cesium strontium antimonide CsSrSb (#129) / HSE06 / formation enthalpy -0.91 eV atom⁻¹
francium molybdenum silver chloride Fr2MoAgCl6 (#225) / optPBE-vdW / formation enthalpy -1.48 eV atom⁻¹
cesium potassium palladium oxide CsKPdO2 (#12) / MACE-MPA-0 (machine-learned potential) / formation enthalpy -1.05 eV atom⁻¹
Zr-Nb-Pd compound Zr5Nb3Pd2 (#38) / HSE06 (remark: doubtful: it relaxed to a cell whose proportions differ from the given one's by over 8%) / formation enthalpy -0.15 eV atom⁻¹
indium gallium oxide InGaO3 (#36) / SCAN+rVV10 / formation enthalpy -1.93 eV atom⁻¹
indium aluminum antimonide In2Al3Sb5 (#160) / LDA (remark: doubtful: it includes the strain energy of another functional's geometry) / formation enthalpy -0.10 eV atom⁻¹
SrAg2GeS4 (#23) / PBEsol / formation enthalpy -0.77 eV atom⁻¹
Cu2CdSiS2Te2 (#42) / N12 / formation enthalpy -0.26 eV atom⁻¹
Nb2CN (#38) / PET-OMat-S (machine-learned potential) / formation enthalpy -0.63 eV atom⁻¹
Ag-In compound Ag5In (#155) / PBEsol / formation enthalpy -0.05 eV atom⁻¹
La-Zn-Cu compound La2ZnCu3 (#25) / SCAN+rVV10 (remark: doubtful: it includes the strain energy of another functional's geometry) / formation enthalpy -0.26 eV atom⁻¹
Zr4InC2S (#187) / PBEsol / formation enthalpy -1.15 eV atom⁻¹
barium magnesium silicide Ba2MgSi (#38) / SevenNet-0 (machine-learned potential) / formation enthalpy -0.32 eV atom⁻¹
Mg-Pd-Ga compound MgPdGa (#107) / PBEsol / formation enthalpy -0.58 eV atom⁻¹
Sr2Ru4SiGe3 (Amm2) / PBEsol (remark: doubtful: it relaxed to a cell whose proportions differ from the given one's by over 8%) / formation enthalpy -0.54 eV atom⁻¹
barium gold arsenide BaAuAs (#194) / r2SCAN-L / formation enthalpy -1.03 eV atom⁻¹
Hf2HgI2Br2 (#12) / r2SCAN+rVV10 (remark: doubtful: it includes the strain energy of another functional's geometry) / formation enthalpy -1.07 eV atom⁻¹
tantalum vanadium molybdenum carbide Ta2VMoC4 (#160) / LDA (remark: doubtful: it includes the strain energy of another functional's geometry) / formation enthalpy -0.41 eV atom⁻¹
TiSi2C3 (#156) / LAK (remark: doubtful: it includes the strain energy of another functional's geometry) / formation enthalpy -0.20 eV atom⁻¹
Ca4MgS5 (Immm) / PBEsol / formation enthalpy -2.06 eV atom⁻¹
La-Ni-Zn compound LaNiZn4 (#187) / AM05 (remark: doubtful: it includes the strain energy of another functional's geometry) / formation enthalpy -0.30 eV atom⁻¹
zirconium molybdenum vanadium silicide ZrMo2VSi4 (#25) / HSE06 (remark: doubtful: it includes the strain energy of another functional's geometry) / formation enthalpy -0.28 eV atom⁻¹
lithium tetraiodoaluminate (#82) / HSE06 / formation enthalpy -1.09 eV atom⁻¹
ZnIn3AsS4 (#1) / HSE06 / formation enthalpy -0.66 eV atom⁻¹
aluminum gallium nitride AlGa5N6 (#146) / PET-OMAD-S (machine-learned potential) / formation enthalpy -0.76 eV atom⁻¹
GaBP2 (#156) / PET-OMAD-S+D3(BJ) (machine-learned potential) / formation enthalpy -0.17 eV atom⁻¹
Ag2CuGeS4 (#82) / r2SCAN+SOC / formation enthalpy -0.32 eV atom⁻¹
sodium gallium silicide NaGaSi (#129) / LDA / formation enthalpy -0.05 eV atom⁻¹
scandium gold selenide ScAuSe2 (#166) / r²SCAN / formation enthalpy -1.20 eV atom⁻¹
SrHfNb2O8 (C2/m) / HSE06 / formation enthalpy -3.04 eV atom⁻¹
barium palladium phosphide Ba2Pd3P (#25) / r2SCAN+rVV10 (remark: doubtful: it includes the strain energy of another functional's geometry) / formation enthalpy -0.77 eV atom⁻¹
Na4Au2PSb (#38) / PET-OMat-S (machine-learned potential) / formation enthalpy -0.47 eV atom⁻¹